DFT results

NaCdSb (No. 62) / HSEsol / computed minimum vertical gap between the valence and conduction bands: 0.63 eV / crystal density: 5.42 g/cm³ / formation energy with respect to competing phases: 5 meV per atom
MgB₂C₂ (No. 164) / r2SCAN, on the structure from r2SCANh, of the electrons alone, at long wavelengths / r2SCAN refractive index: 2.693 / Δn (r2SCAN): 0.422